Simulation summary

TaNb14In [P4/mmm] by DFT (r2SCAN) => DOS(E_F) 1.12 per eV per atom
Al4FeMg [Pmma] by DFT (r2SCAN) => DOS(E_F) 0.25 per eV per atom
MgSr2Ba6 [C2/m] by DFT (r2SCAN) => DOS(E_F) 0.69 per eV per atom
Pt2Pd2Y7 [Imm2] by DFT (r2SCAN) => DOS(E_F) 0.92 per eV per atom
Pt8Ni2Co [C2/m] by DFT (r2SCAN) => DOS(E_F) 0.92 per eV per atom
Rh3Zr2Si4 [Cmce] by DFT (r2SCAN) => DOS(E_F) 0.32 per eV per atom
In2AgCa6 [P4_2/mnm] by DFT (r2SCAN) => DOS(E_F) 0.32 per eV per atom
Mo3CsS3 [P6_3/m] by DFT (r2SCAN) => DOS(E_F) 0.008 per eV per atom
CuSbTe3 [P2_1/m] by r²SCAN+rVV10 => DOS(E_F) 0.36 per eV per atom
Zn8Au2Ir [Immm] by DFT (r2SCAN) => DOS(E_F) 0.26 per eV per atom
SnY3Se2 [C2/c] by r²SCAN+rVV10 => DOS(E_F) 0.27 per eV per atom
SnZrGe [Cmcm] by DFT (r2SCAN) => DOS(E_F) 0.25 per eV per atom